Simulation summary

B2GP-PLYP-D3(BJ)//ωB97X-D3(BJ) predicts that the gas-phase ion-pair formation e⁻ + Si(OMe)2(OiPr) → Si(OMe)2⁺ + OiPr⁻ + e⁻ (remark: not checked against measurements) has a thermochemical threshold Eth(0 K) of 9.60 eV. ωB97M-V//ωB97X-D3(BJ) gives electron-impact ion-pair formation from gas-phase C2H6 giving C2H5⁺ and H⁻ (parent molecule: ethane) (remark: not checked against measurements) a thermochemical threshold Eth(0 K) of 11.50 eV. PBE0-D3(BJ)//ωB97X-D3(BJ) predicts that the gas-phase dissociative ionization e⁻ + Ir(acac)(C2H4) → Ir(acac)⁺ + C2H4 + 2 e⁻ (acac: acetylacetonato) (remark: not checked against measurements) has a thermochemical threshold Eth(0 K) of 9.37 eV. B2GP-PLYP-D3(BJ)//ωB97X-D3(BJ) gives dissociative ionization of gas-phase GeF3 by electron impact to give GeF2⁺ + F + 2e⁻ (remark: not checked against measurements) a thermochemical threshold Eth(0 K) of 14.36 eV. PBE0-D3(BJ)//ωB97X-D3(BJ) predicts that the gas-phase dissociative electron attachment e⁻ + Sc(MeCp) → Sc + MeCp⁻ (remark: not checked against measurements) has a thermochemical threshold Eth(0 K) of 2.12 eV. CCSD(T)//ωB97X-D3(BJ) gives the gas-phase dissociative ionization e⁻ + pyridine → C5H4N (SMILES [c]1ccncc1) + H⁺ + 2 e⁻ a thermochemical threshold Eth(0 K) of 18.37 eV. B2GP-PLYP-D3(BJ)//ωB97X-D3(BJ) predicts that the gas-phase dissociative electron attachment e⁻ + Si(OH)3(OMe) → Si(OH)2(OMe)⁻ + OH (remark: not checked against measurements) has a thermochemical threshold Eth(0 K) of 4.55 eV. CCSD(T)//ωB97X-D3(BJ) gives electron-impact ion-pair formation from gas-phase GeHBr2 giving GeBr2⁺ and H⁻ (remark: not checked against measurements) a thermochemical threshold Eth(0 K) of 10.30 eV. ωB97M-V//ωB97X-D3(BJ) gives the gas-phase dissociative electron attachment e⁻ + MoCpH(CO)3 → MoCp(CO)3⁻ + H (remark: not checked against measurements) a thermochemical threshold Eth(0 K) of 0.52 eV. CCSD(T)//ωB97X-D3(BJ) gives the gas-phase dissociative ionization e⁻ + FeI3 → FeI2 + I⁺ + 2 e⁻ (remark: not checked against measurements; a large triples correction; includes a large, rough spin-orbit shift) a thermochemical threshold Eth(0 K) of 11.60 eV. ωB97M-V//ωB97X-D3(BJ) predicts that dissociative ionization of gas-phase SiF2Cl by electron impact to give SiF2⁺ + Cl + 2e⁻ (remark: not checked against measurements) has a thermochemical threshold Eth(0 K) of 13.26 eV. CCSD(T)//ωB97X-D3(BJ) gives the gas-phase ion-pair formation e⁻ + In(MeCp) → In⁺ + MeCp⁻ + e⁻ (remark: not checked against measurements) a thermochemical threshold Eth(0 K) of 7.24 eV. PBE0-D3(BJ)//ωB97X-D3(BJ) gives the gas-phase ion-pair formation e⁻ + GaMe2(NiPr2) → GaMe2⁻ + NiPr2⁺ (rearranged) + e⁻ (remark: not checked against measurements) a thermochemical threshold Eth(0 K) of 7.47 eV. B2GP-PLYP-D3(BJ)//ωB97X-D3(BJ) gives the gas-phase dissociative electron attachment e⁻ + InH2(NEt2) → InH(NEt2)⁻ + H (remark: not checked against measurements) a thermochemical threshold Eth(0 K) of 1.31 eV. ωB97M-V//ωB97X-D3(BJ) predicts that the gas-phase dissociative electron attachment e⁻ + BMe2(OH2) → BMe2⁻ + H2O (remark: not checked against measurements) has a thermochemical threshold Eth(0 K) of 0.13 eV. CCSD(T)//ωB97X-D3(BJ) predicts that electron-impact ion-pair formation from gas-phase SnBrI giving SnBr⁺ and I⁻ (remark: not checked against measurements) has a thermochemical threshold Eth(0 K) of 6.77 eV. B2GP-PLYP-D3(BJ)//ωB97X-D3(BJ) gives the gas-phase dissociative ionization e⁻ + SiMe3(NH2) → SiMe2(NH2) + CH3⁺ + 2 e⁻ (remark: not checked against measurements) a thermochemical threshold Eth(0 K) of 13.57 eV. B2GP-PLYP-D3(BJ)//ωB97X-D3(BJ) gives the gas-phase dissociative ionization e⁻ + ZnCp → Zn⁺ + Cp + 2 e⁻ (remark: not checked against measurements) a thermochemical threshold Eth(0 K) of 10.02 eV. ωB97M-V//ωB97X-D3(BJ) gives the gas-phase ion-pair formation e⁻ + Nb(NMe2) → Nb⁺ + NMe2⁻ + e⁻ (remark: not checked against measurements; unsure, as CCSD(T) disagrees; an atom's spin-orbit lowering may be too small) a thermochemical threshold Eth(0 K) of 9.47 eV. B2GP-PLYP-D3(BJ)//ωB97X-D3(BJ) predicts that the gas-phase ion-pair formation e⁻ + WF5(NEt2) → WF5⁻ + NEt2⁺ (rearranged) + e⁻ (remark: not checked against measurements) has a thermochemical threshold Eth(0 K) of 6.19 eV. ωB97M-V//ωB97X-D3(BJ) gives the RhH(CO)3⁺ + CO + 2e⁻ channel in electron ionization of gas-phase RhH(CO)4 (remark: not checked against measurements; far from the other functionals) a thermochemical threshold Eth(0 K) of 8.85 eV. PBE0-D3(BJ)//ωB97X-D3(BJ) predicts that the gas-phase ion-pair formation e⁻ + Ta(NtBu)(NMe2) → Ta(NMe2)⁻ + NtBu⁺ (rearranged) + e⁻ (remark: not checked against measurements) has a thermochemical threshold Eth(0 K) of 11.46 eV. B2GP-PLYP-D3(BJ)//ωB97X-D3(BJ) gives the reaction Ru(C2H4)(g) + e⁻ → Ru⁻(g) + C2H4⁺(g) + e⁻ (remark: not checked against measurements; an atom's spin-orbit lowering may be too small) a thermochemical threshold Eth(0 K) of 10.97 eV. B2GP-PLYP-D3(BJ)//ωB97X-D3(BJ) gives the gas-phase ion-pair formation e⁻ + C5F10O → CF3C(O)C(CF3)2⁺ (as loosely held pieces) + F⁻ + e⁻ (parent molecule: perfluoro(3-methyl-2-butanone)) (remark: not checked against measurements) a thermochemical threshold Eth(0 K) of 8.61 eV. ωB97M-V//ωB97X-D3(BJ) predicts that the gas-phase dissociative electron attachment e⁻ + GaH2Me → GaH2 + CH3⁻ (remark: not checked against measurements) has a thermochemical threshold Eth(0 K) of 3.17 eV. PBE0-D3(BJ)//ωB97X-D3(BJ) gives the gas-phase ion-pair formation e⁻ + IrCp(cod) → Ir(cod)⁺ + Cp⁻ + e⁻ (cod: 1,5-cyclooctadiene) (remark: not checked against measurements) a thermochemical threshold Eth(0 K) of 8.99 eV. r2SCAN-D4//ωB97X-D3(BJ) predicts that the polar dissociation of an isolated SiF2(NCO) molecule to SiF2⁺ and NCO⁻ by electron impact (remark: not checked against measurements) has a thermochemical threshold Eth(0 K) of 10.33 eV. B2GP-PLYP-D3(BJ)//ωB97X-D3(BJ) gives electron-impact ion-pair formation from gas-phase Ir(O)H giving IrO⁺ and H⁻ (remark: not checked against measurements) a thermochemical threshold Eth(0 K) of 11.95 eV. ωB97M-V//ωB97X-D3(BJ) gives the polar dissociation of an isolated Ru(CO)(PH3) molecule to Ru(CO)⁻ and PH3⁺ by electron impact (remark: not checked against measurements; unsure, as CCSD(T) disagrees; a ground state's spin is unsure) a thermochemical threshold Eth(0 K) of 10.15 eV. CCSD(T)//ωB97X-D3(BJ) predicts that the gas-phase EI fragmentation pathway ZrF3Cl + e⁻ → ZrF3 + Cl⁺ + 2e⁻ (remark: not checked against measurements) has a thermochemical threshold Eth(0 K) of 17.98 eV. B2GP-PLYP-D3(BJ)//ωB97X-D3(BJ) predicts that the gas-phase dissociative ionization e⁻ + c-C4H8 → C4H7⁺ (SMILES [CH]1CCC1) + H + 2 e⁻ (parent molecule: cyclobutane) (remark: this method's mean absolute error is over its lab check's limit) has a thermochemical threshold Eth(0 K) of 11.01 eV. PBE0-D3(BJ)//ωB97X-D3(BJ) gives the gas-phase EI fragmentation pathway ReBr3 + e⁻ → ReBr2 + Br⁺ + 2e⁻ (remark: not checked against measurements) a thermochemical threshold Eth(0 K) of 14.54 eV.